DFT results

When Sr7CaCo4Fe4O24 in R3m is calculated with r2SCAN+U, the mean atomic volume is 11.2 Å³/atom.

When tetragonal RhRuBaP₂ in #119 is calculated with r2SCAN meta-GGA, the d_NN(Rh–P) is 2.33 angstrom, the d_NN(Ru–P) is 2.33 angstrom and the d_NN(Ba–P) is 3.42 angstrom.

We ran r2SCAN+rVV10 on the 121Sb Mössbauer spectrum of CaAu2Sb2 in P21/m and found that its average isomer shift relative to InSb is -0.50 mm/s.

We ran r2SCAN meta-GGA on orthorhombic PtPd₃B in #71 and found that its ε″ (interband, 0.5 eV) is 70, its ε″ (interband, 0.75 eV) is 52, its ε″ (interband, 1 eV) is 39, its ε″ (interband, 1.25 eV) is 32, its ε″ (interband, 1.5 eV) is 23 and its ε″ (interband, 2 eV) is 16.

When hexagonal PdZr₂As₂ in #194 is calculated with r2SCAN meta-GGA, the occupation n_4d per Zr atom is 3.1, the DOS-weighted average of E − E_F over occupied Zr 4d states is -2.89 eV, the occupation n_4d per Pd atom is 9.1, the DOS-weighted average of E − E_F over occupied Pd 4d states is -4.40 eV, the occupation n_4s per As atom is 1.5 and the DOS-weighted average of E − E_F over occupied As 4s states is -12.30 eV.

We ran r2SCAN + SOC on tetragonal Ru₂NbTaLi₂Ge₂ in #115 and found that its spin-orbit-induced spin splitting in the valence band is 0.00 meV, its valence-band spin-splitting constant is 0.06 eV Å and its conduction band spin-splitting energy is 0.00 meV.

When Sr2RhIrGe2 in Ibam is calculated with r2SCAN+rVV10, the electronic density of states at the Fermi level N(E_F) is 0.47 per eV per atom.

When orthorhombic MnSrOS in #36 is calculated with r2SCAN meta-GGA, the largest magnetic moment from the spin density integrated over an atomic sphere is 3.73 μB and the relative energy of the lowest-lying non-altermagnetic spin structure (lowest altermagnet taken as zero) is -47 meV per magnetic atom.

When tetragonal Cu₂ScLa in #123 is calculated with r2SCAN meta-GGA, the bandwidth of hyperbolic dispersion is 0.00 eV and the absorptive part ε_2 of the interband dielectric function averaged from 800 to 2500 nm is 35.

When Am2Sn2O7 in Fd-3m is calculated with r2SCAN meta-GGA, the volume magnetization μ_0M is 0.95 T.

When trigonal Pd₂IrMg₆ in #164 is calculated with r2SCAN meta-GGA, the ρλ product along the least favorable axis is 14.9 ×10⁻¹⁶ Ω m².

When vacancy-ordered double perovskite PdRb₂Br₆ in #225 is calculated with r2SCAN + SOC, the electronic band gap at the r2SCAN+SOC level is 0.52 eV.